- bismuth scandium gallium oxide (Bi2ScGaO6) (P2_1/c): r2SCAN shifted to the HSE06 gap direct absorption onset at α = 1 μm⁻¹ 4.08 eV, calculated E_onset − Eg 0.16 eV, direct absorption onset at α = 10 μm⁻¹ 4.35 eV, absorption coefficient at 589 nm from direct transitions 0.00 per μm, ideal solar conversion efficiency of a 0.5 micron thick PV cell without phonon-assisted absorption 0.0 %
- gallium tin oxide (Ga4SnO8) (C2/m): r2SCAN shifted to the HSE06 gap direct absorption onset at α = 1 μm⁻¹ 4.53 eV, calculated E_onset − Eg 0.49 eV, direct absorption onset at α = 10 μm⁻¹ 5.30 eV, absorption coefficient at 589 nm from direct transitions 0.00 per μm, ideal solar conversion efficiency of a 0.5 micron thick PV cell without phonon-assisted absorption 0.0 %
- C3H10Cl2N2 (P2_1/c): r2SCAN+rVV10 shifted to the HSE06 gap direct absorption onset at α = 1 μm⁻¹ 6.54 eV, calculated E_onset − Eg 0.10 eV, direct absorption onset at α = 10 μm⁻¹ 6.65 eV, absorption coefficient at 589 nm from direct transitions 0.00 per μm, ideal solar conversion efficiency of a 0.5 micron thick PV cell without phonon-assisted absorption 0.0 %
- C8H15B9O2Ru (P2_1): r2SCAN+rVV10 shifted to the HSE06 gap direct absorption onset at α = 1 μm⁻¹ 4.30 eV, calculated E_onset − Eg 0.06 eV, direct absorption onset at α = 10 μm⁻¹ 4.42 eV, absorption coefficient at 589 nm from direct transitions 0.00 per μm, ideal solar conversion efficiency of a 0.5 micron thick PV cell without phonon-assisted absorption 0.0 %